amorphous Si3N4 with 4.3 NH2 and 4.3 NH per nm², carrying the product of Mo(C6H6)2 → Mo(C6H6)* + C6H6, reaction Mo(C6H6)* + H2 → MoH(C6H6)* + H* (with that H on an atom that held the fragment, with further changes of bonds), 1.16 nm² periodic slab, gas held at 10 Pa / transition-state theory on ωB97M-V//r2SCAN+rVV10 (remark: not checked against measurements; a lower path may exist; includes a rearrangement of the surface; its edge-sharing tetrahedra may be unusually reactive; one patch of a glass that a learned potential made; the adsorbed molecule has a nearly broken bond; the precursor's own reaction is doubtful; the slab has a lower form) / Arrhenius activation energy for reaction from the adsorbed state (250 °C) 1.74 eV / common logarithm of the forward reaction rate coefficient (per second, from the adsorbed state) at 250 °C -3.8 / base-10 logarithm of the per-site forward rate in s⁻¹ at 250 °C, assuming no reverse reaction -12.8
methylated amorphous SiO2 (a model of SiOCH), with 2.8 Si-CH3 and 1.4 OH per nm², reaction O-H* + Ru(EtCp)2 → O-Ru(EtCp)* + EtCpH (Ru(EtCp)2 = bis(ethylcyclopentadienyl)ruthenium) at a full inhibitor layer of hexamethyldisilazane (bound by SiMe3(NHSiMe3) + H* → SiC3H9* + SiC3H11N; 0.7 per nm²), 1.45 nm² cell, gas at 10 Pa / transition-state theory on HSE06-D3(BJ)//r2SCAN+rVV10 (remark: not checked against measurements; one patch of a glass that a learned potential made; the slab may have a lower form; with estimated vibrations) / Arrhenius activation energy for reaction from the adsorbed state (250 °C) 2.55 eV / common logarithm of the forward reaction rate coefficient (per second, from the adsorbed state) at 250 °C -11.4 / common logarithm of the rate coefficient for the reverse process (per second) at 250 °C 7.8 / activation energy from the local Arrhenius slope for gaseous product desorption at 250 °C 1.31 eV / log10 k in s⁻¹ for the product desorption step at 250 °C 6.6 / log10 of the reactive sticking coefficient at 250 °C -23.9
a-Al2O3 with an OH site density of 7.2 sites/nm², reaction O-H* + MoO2Cl2 → O-MoO2Cl* + HCl at a full inhibitor layer of acetic acid (bound by AcOH + OH* → C2H3O2* + H2O; 5.4 per nm²), less one molecule per cell,, 1.11 nm² periodic slab, gas held at 10 Pa / transition-state theory on r2SCAN+rVV10 (remark: not checked against measurements; one patch of a glass that a learned potential made; the reference layer relaxed to a lower form; the slab has a lower form; with estimated vibrations) / Arrhenius activation energy for reaction from the adsorbed state (400 °C) 1.46 eV / log10 of the prefactor of the reaction from the adsorbed state in s⁻¹ at 400 °C 13.2 / common logarithm of the forward reaction rate coefficient (per second, from the adsorbed state) at 400 °C 2.3 / common logarithm of the rate coefficient for the reverse process (per second) at 400 °C 8.8 / activation energy from the local Arrhenius slope for gaseous product desorption at 400 °C 0.50 eV / log10 A (s⁻¹) for desorption of the gaseous product at 400 °C 15.6
a-HfO2 with an OH site density of 6.7 sites/nm², reaction C4H9S* + H2 → BuSH + H* at a full inhibitor layer of butanethiol (bound by BuSH + OH* → C4H9S* + H2O; 3.3 per nm²), 1.19 nm² periodic slab, gas held at 10 Pa / transition-state theory on rev-vdW-DF2//r2SCAN+rVV10 (remark: r2SCAN+rVV10 missed its lab check on layers' densities and losses; one patch of a glass that a learned potential made) / Arrhenius activation energy for reaction from the adsorbed state (250 °C) 1.81 eV / common logarithm of the forward reaction rate coefficient (per second, from the adsorbed state) at 250 °C -6.9 / common logarithm of the rate coefficient for the reverse process (per second) at 250 °C 11.9 / log10 of the reactive sticking coefficient at 250 °C -20.2
bare W(110), reaction Ru(EtCp)2 → C14H17Ru* + H* (by C-H scission; Ru(EtCp)2 = bis(ethylcyclopentadienyl)ruthenium) at a full inhibitor layer of bis(dimethylamino)dimethylsilane (bound by SiMe2(NMe2)2 → SiC4H12N* + C2H6N*; 1.3 per nm²), less one molecule per cell,, 1.48 nm² cell, gas at 10 Pa / transition-state theory on optB88-vdW//r2SCAN+rVV10 (remark: not checked against measurements; with estimated vibrations) / Arrhenius activation energy for reaction from the adsorbed state (250 °C) 0.66 eV / common logarithm of the forward reaction rate coefficient (per second, from the adsorbed state) at 250 °C 6.7 / common logarithm of the rate coefficient for the reverse process (per second) at 250 °C 4.7 / log10 of the reactive sticking coefficient at 250 °C 0.0
bare Ru(0001), reaction Si(nPr)(OMe)3 → C6H15O3Si* + H* (by C-H scission; Si(nPr)(OMe)3 = trimethoxy(propyl)silane), 1.01 nm² cell, gas at 10 Pa / transition-state theory on optB88-vdW//r2SCAN+rVV10 (remark: r2SCAN+rVV10 missed its lab check on sticking probabilities; with estimated vibrations) / Arrhenius activation energy for reaction from the adsorbed state (250 °C) 0.53 eV / common logarithm of the forward reaction rate coefficient (per second, from the adsorbed state) at 250 °C 5.9 / common logarithm of the rate coefficient for the reverse process (per second) at 250 °C 3.8 / log10 of the reactive sticking coefficient at 250 °C -0.2
clean Cu(111) surface, reaction HfCl4 → HfCl3* + Cl* at a full inhibitor layer of pivalic acid (bound by tBuCOOH → C5H9O2* + ½ H2; 3.4 per nm²), 1.48 nm² periodic slab, gas held at 10 Pa / transition-state theory on rev-vdW-DF2//r2SCAN+rVV10 (remark: not checked against measurements; from a constrained structure, not a true saddle; the inhibitors move aside, over an unknown barrier; the top may be a constrained point on the way into the layer; with estimated vibrations) / Arrhenius activation energy for reaction from the adsorbed state (250 °C) 1.34 eV / common logarithm of the forward reaction rate coefficient (per second, from the adsorbed state) at 250 °C -0.9 / common logarithm of the rate coefficient for the reverse process (per second) at 250 °C -7.0 / log10 of the reactive sticking coefficient at 250 °C -15.5
amorphous Si2N2O (1.7 NH2/nm², 3.4 OH/nm², 3.4 NH/nm²), reaction O-H* + HfCl4 → O-HfCl3* + HCl, 1.18 nm² periodic slab, gas held at 10 Pa / transition-state theory on r2SCAN+rVV10 (remark: this method missed its lab check on sticking probabilities; includes a surface proton's move; its edge-sharing tetrahedra may be unusually reactive; one patch of a glass that a learned potential made; the saddle may be that of another motion; the slab has a lower form) / Arrhenius activation energy for reaction from the adsorbed state (250 °C) 0.94 eV / log10 of the prefactor of the reaction from the adsorbed state in s⁻¹ at 250 °C 12.5 / common logarithm of the forward reaction rate coefficient (per second, from the adsorbed state) at 250 °C 3.4
bare TiN(100), reaction HexSH → C6H13S* + H* (by S-H scission, on the surface's metal atoms; HexSH = hexanethiol), 1.16 nm² cell, gas at 10 Pa / transition-state theory on optB88-vdW//r2SCAN+rVV10 (remark: r2SCAN+rVV10 missed its lab check on sticking probabilities; a structure isn't fully relaxed; crowded by its periodic images; with estimated vibrations) / Arrhenius activation energy for reaction from the adsorbed state (250 °C) 0.51 eV / common logarithm of the forward reaction rate coefficient (per second, from the adsorbed state) at 250 °C 7.9 / common logarithm of the rate coefficient for the reverse process (per second) at 250 °C 4.9 / log10 of the reactive sticking coefficient at 250 °C 0.0
clean Mo(110) surface, reaction MoO2Cl2 → MoO2Cl* + Cl* at a full inhibitor layer of C6H6 (bound by C6H6 → C6H5* + ½ H2; 2.6 per nm²), 1.54 nm² periodic slab, gas held at 10 Pa / transition-state theory on r2SCAN+rVV10 (remark: not checked against measurements; from a constrained structure, not a true saddle; the inhibitors move aside, over an unknown barrier; the rate leaves out the wait in a deeper state, so may be far too fast; the top may be a constrained point on the way into the layer; with estimated vibrations) / Arrhenius activation energy for reaction from the adsorbed state (400 °C) 0.71 eV / log10 of the prefactor of the reaction from the adsorbed state in s⁻¹ at 400 °C 13.6 / common logarithm of the forward reaction rate coefficient (per second, from the adsorbed state) at 400 °C 8.2 / common logarithm of the rate coefficient for the reverse process (per second) at 400 °C -2.2 / log10 of the reactive sticking coefficient at 400 °C 0.0
a-TiO2 with an OH site density of 4.1 sites/nm², reaction [C4H9O3P]H* + Ru(EtCp)2 → [C4H9O3P]Ru(EtCp)* + EtCpH (Ru(EtCp)2 = bis(ethylcyclopentadienyl)ruthenium) at a full inhibitor layer of butylphosphonic acid (bound by BuPO3H2 + OH* → PC4H10O3* + H2O; 3.4 per nm²), 1.46 nm² periodic slab, gas held at 10 Pa / transition-state theory on rev-vdW-DF2//r2SCAN+rVV10 (remark: not checked against measurements; one patch of a glass that a learned potential made; with estimated vibrations) / Arrhenius activation energy for reaction from the adsorbed state (250 °C) 2.70 eV / common logarithm of the forward reaction rate coefficient (per second, from the adsorbed state) at 250 °C -13.3 / common logarithm of the rate coefficient for the reverse process (per second) at 250 °C -1.0 / activation energy from the local Arrhenius slope for gaseous product desorption at 250 °C 1.32 eV / log10 k in s⁻¹ for the product desorption step at 250 °C 3.4 / log10 of the reactive sticking coefficient at 250 °C -24.8
Cu2O(100) model of the Cu native oxide, with 5.6 bridging OH sites per nm², reaction O-H* + Ru(tmm)(CO)3 → O-Ru(CO)3(tmm·H)* (Ru(tmm)(CO)3 = tricarbonyl(trimethylenemethane)ruthenium) at a full inhibitor layer of (dimethylamino)trimethylsilane (bound by SiMe3(NMe2) + H* → SiC3H9* + C2H7N; 2.8 per nm²), 1.43 nm² periodic slab, gas held at 10 Pa / transition-state theory on optB88-vdW//r2SCAN+rVV10 (remark: not checked against measurements; from a constrained structure, not a true saddle; with estimated vibrations) / Arrhenius activation energy for reaction from the adsorbed state (250 °C) 3.92 eV / common logarithm of the forward reaction rate coefficient (per second, from the adsorbed state) at 250 °C -24.9 / log10 of the reactive sticking coefficient at 250 °C -39.2